Calculated properties

[the Boltzmann equation for a metal (r2SCAN, scaled by Ziman's formula, with PBEsol's spin-orbit correction)] HfZrN2 (P4/mmm): phonon-limited resistivity at 77 K from the Ziman formula (r2SCAN, including any spin-orbit correction) = 1.79 μΩ·cm
[the Boltzmann equation for a metal (r2SCAN, scaled by Ziman's formula, with PBEsol's spin-orbit correction)] Sn₃Te (P4/mmm): phonon-limited resistivity at 77 K from the Ziman formula (r2SCAN, including any spin-orbit correction) = 5.07 μΩ·cm